Calculated properties

Crystal, Method, Energy relative to the initial configuration [eV]
"Si: the Si(001) surface with 2 As and 4 H added, structure 96de44", PBEsol, -0.17